## Mn3Ta2O8 (I41/a)
r2SCAN+U results
shear modulus: 46.9 GPa
modulus of elasticity in tension: 126 GPa
lateral contraction ratio ν: 0.35
mass density: 6.96 g/cm³
bulk modulus: 136 GPa
AU: 0.40

## Ca3Ni8Ga (R3m)
r²SCAN results
mean Bader effective charge QB of Ca: 1.25 e
mean Bader effective charge QB of Ni: -0.48 e
mean Bader effective charge QB of Ga: 0.11 e

## Ba3HfF10 (Cmcm)
r²SCAN results
me* along c: 4.0 m₀
a-axis electron effective mass: 7.4 m₀
electron effective mass along b: 18 m₀

## Rb3LiTl2F9 (P-3m1)
r²SCAN results
ratio of absorption cross-section to particle volume for a small sphere suspended in water at wavelengths of 400 to 700 nm: 4.1 μm²/μm³
ratio of absorption cross-section to particle volume for a small sphere suspended in water at wavelengths of 700 to 1350 nm: 10 μm²/μm³

## Fe4OF7 (P21)
r2SCAN+U shifted to the HSE06 gap results
index of refraction at 589 nm for light polarized 35° from the c-axis: 1.68
refractive index n along [010] at λ = 589 nm: 1.73
refractive index for 589 nm light polarised at an angle of 26° to the a-axis: 1.89

## Ni2NbBO6 (Pnma)
r2SCAN+U results
Néel temperature TN: 16 K
TMF: 23 K
asymptotic Curie temperature: 10 K
total magnon bandwidth W_mag: 9.8 meV
spin-wave velocity vsw (maximum): 1.2 km s⁻¹

## Ca3Mg2Ga (Cmmm)
r²SCAN results
average volume per atom: 28.5 Å³/atom

## LiAgSnCl4 (Imma)
r2SCAN+rVV10 shifted to the HSE06 gap results
static refractive index n(0): 1.98
ε∞: 3.91
index of refraction at 589 nm: 2.04
double refraction at long wavelengths: 0.011
birefringence Δn at 589 nm: 0.014
νd: 20

## Ir2Zn2Ga (P4/mbm)
r²SCAN results
bare intraband plasma frequency ħω_p: 4.69 eV
smallest eigenvalue of the unscreened plasma frequency tensor: 2.70 eV
energy of the lowest-lying plasmon: 14.86 eV
interband transition threshold: 0.39 eV
solar absorptivity of the opaque material: 47 %
T_vis of a 10 nm film: 29 %

## FeNi2Pt9 (P4/mmm)
r²SCAN results
Fe-site μ_spin magnitude (incl. SOC): 3.53 μ_B
Ni-site μ_spin magnitude (incl. SOC): 0.96 μ_B
Pt-site μ_spin magnitude (incl. SOC): 0.28 μ_B
net spin moment with SOC: 7.71 μB per formula unit

## Ag6PtCl12 (R-3)
r2SCAN+rVV10 results
mean Bader effective charge QB of Ag: 0.72 e
mean Bader effective charge QB of Pt: 1.06 e
mean Bader effective charge QB of Cl: -0.45 e

## AgInAl4Se8 (C2)
r2SCAN+rVV10 results
Ag 4d orbital occupancy per atom: 9.8
Ag 4d-band center vs. VBM (occupied states): -2.69 eV
In 5s orbital occupancy per atom: 1.0
In 5s-band center vs. VBM (occupied states): -6.28 eV
In 5p orbital occupancy per atom: 1.5
Al 3p orbital occupancy per atom: 1.7

## CaMnIrGe2 (I-4m2)
r²SCAN results
remark: metallic, and in good metals electrons carry most of the heat
bulk/shear modulus ratio: 1.85
longitudinal speed of sound: 4.69 km s⁻¹
transverse speed of sound: 2.63 km s⁻¹
average sound velocity: 2.93 km s⁻¹
Debye characteristic temperature: 333 K
minimum phonon thermal conductivity: 0.81 W/mK

## Rb2CuTaS4 (Fddd)
r2SCAN+rVV10 results
average volume of rubidium atoms by Bader partitioning: 28.4 Å3
average volume of copper atoms by Bader partitioning: 13.9 Å3
average volume of tantalum atoms by Bader partitioning: 14.1 Å3
average volume of sulfur atoms by Bader partitioning: 33.7 Å3

## SrNiPd2In4 (R-3m)
r²SCAN results
shear modulus: 28.9 GPa
modulus of elasticity in tension: 75.6 GPa
lateral contraction ratio ν: 0.31
mass density: 7.81 g/cm³
bulk modulus: 61.4 GPa
AU: 2.0

## BaSi3 (P63/mmc)
r²SCAN results
Ba 5p orbital occupancy per atom: 5.9
barium 5p band centre (filled states only, Fermi level at zero): -13.82 eV
Si 3p orbital occupancy per atom: 2.9
silicon 3p band centre (filled states only, Fermi level at zero): -3.88 eV

## TiP2Se6 (Fdd2)
r2SCAN+rVV10 results
m*_DOS (electrons): 5.1 m₀
Nc at 300 K: 2.9e+20 per cm³
spacing of the two lowest CBs: 0.00 eV
hole effective mass mp*: 1.7 m₀
hole density-of-states effective mass: 4.0 m₀
VB effective density of states at 300 K: 2e+20 per cm³

## ZrSnF6 (P2/c)
r2SCAN+rVV10 results
Zr 4d orbital occupancy per atom: 1.5
Zr 4d-band center vs. VBM (occupied states): -5.22 eV
Sn 5s orbital occupancy per atom: 1.8
Sn 5s-band center vs. VBM (occupied states): -2.69 eV
Sn 5p orbital occupancy per atom: 0.7
Sn 5p-band center vs. VBM (occupied states): -4.26 eV

## LuBiO3 (R3c)
r²SCAN results
average volume of lutetium atoms by Bader partitioning: 12.2 Å3
average volume of bismuth atoms by Bader partitioning: 19.9 Å3
average volume of oxygen atoms by Bader partitioning: 14.7 Å3

## CoRu7 (P-6m2)
r²SCAN results
Co 3d orbital occupancy per atom: 7.7
cobalt 3d band centre (filled states only, Fermi level at zero): -2.46 eV
Ru 4d orbital occupancy per atom: 7.2
ruthenium 4d band centre (filled states only, Fermi level at zero): -3.33 eV

## V2ZnC MAX phase
r²SCAN results
Vzz(V): 1.70 ×10²¹ V/m²
electric field gradient asymmetry η at the vanadium nucleus: 0.00
magnitude of CQ(V): 2.13 MHz
highest ν_NQR(V): 0.457 MHz
Vzz(Zn): -6.84 ×10²¹ V/m²
electric field gradient asymmetry η at the zinc nucleus: 0.00

## CsKThBr6 (P-31c)
r2SCAN+rVV10 results
magnitude of CQ(K): 0.830 MHz
highest ν_NQR(K): 0.415 MHz
Vzz(Th): -0.25 ×10²¹ V/m²
electric field gradient asymmetry η at the thorium nucleus: 0.00
magnitude of CQ(Th): 18.8 MHz
highest ν_NQR(Th): 5.63 MHz

## Ni14GaP (P4/mmm)
r²SCAN results
P 3p orbital occupancy per atom: 3.8
phosphorus 3p band centre (filled states only, Fermi level at zero): -5.89 eV

## Ca5Te3O14 (Cmce)
r²SCAN results
Te 5s orbital occupancy per atom: 0.7
Te 5s-band center vs. VBM (occupied states): -9.48 eV
Te 5p orbital occupancy per atom: 1.2
Te 5p-band center vs. VBM (occupied states): -5.48 eV
O 2p orbital occupancy per atom: 5.2
O 2p-band center vs. VBM (occupied states): -2.33 eV